DFT results

- α-cristobalite SiO2(101) surface with 4.9 single silanol groups per nm², band of the skeletal bend at C bonded to O and Ru (mixed with the skeletal bend at Ru bonded to six C and O; bend of OH bonded to Ru and Si; the 3rd highest in wavenumber of 3 such; one mode per cell) at the reacting site after the step Ru(chd)(CO)3 → Ru(chd)(CO)2* + CO (chd = 1,3-cyclohexadiene), 1.6 nm² surface cell: rev-vdW-DF2 (remark: not checked against measurements; the product may have lower forms; less sure, as it couples to atoms that were held) IR band intensity per simulation cell (electric field along the surface normal) 6.0 km/mol